DFT (r2SCAN) predicts that Ni3PdO4 [Fmmm, orthorhombic] has a mean Ni–neighbor distance (4 nearest neighbors) of 1.878 angstrom.

DFT (r2SCAN) predicts that Ta4CuNi2 [Cmmm, orthorhombic] has a mean Ni–neighbor distance (4 nearest neighbors) of 2.442 angstrom.

DFT (r2SCAN) predicts that Co2NiSi3P6 [C2, monoclinic] has a mean Ni–neighbor distance (4 nearest neighbors) of 2.183 angstrom and a mean Co–neighbor distance (4 nearest neighbors) of 2.152 angstrom.